GGA-PBEsol gives Y2SrTiO6 (R32) a lattice constant a of 5.812 Å, a lattice constant c of 14.91 Å, a density of 4.672 g/cm³, a mean distance to the nearest neighbour of 2.023 Å, a shortest distance from Y to its first shell of neighbours of 2.132 Å and a longest distance from Y to its first shell of neighbours of 2.391 Å.
PET-OMat-S+D3(BJ) (machine-learned potential) predicts that NbO10P2Ta (#6) has a volume of 13 Å³ per atom.
Stillinger-Weber (force field) gives ordered ZnSe0.5Te0.5 (#156) a volume of 26 Å³ per atom.
GGA-PBEsol gives Al2NiPt (#4) (under biaxial strain of +0.8% in the (010) plane) an energy relative to the unstrained cell of 1.610 meV/atom and a mean in-plane stress, positive in tension of 2.459 GPa.